{"formula": "a-InGaZnO4 (cooling rate 270 K/ps)", "case": "O atom (bonded to 2 In and 2 Ga at 1.87 to 2.28 Å), sample 7, generated by quenching, no defect introduced", "xc": "DFT-r2SCAN", "remark": "such values missed their lab check; a learned potential made the glass", "¹⁷O quadrupolar coupling constant C_Q [MHz]": 3.15, "asymmetry parameter of the nuclear quadrupole interaction": 0.79}